According to PBEsol on HSE06 geometries, Pt incorporated on the Ga sublattice (PtGa) in gallium arsenide (GaAs) (charge 0, spin 3/2, about Td symmetry, nucleus: As with 1 Pt at 2.44 Å and 3 Ga at 2.45 to 2.46 Å, 2.44 Å from the atom with the most spin, mean of 4 alike) (remark: the ground state is unsure; the isotropic part lacks core polarization; in a test radical the isotropic part was over 25% off the all-electron value) has an A_iso(⁷⁵As) of 51.6 MHz and a ⁷⁵As anisotropic hyperfine constant b (A∥ = a + 2b) of 17.6 MHz.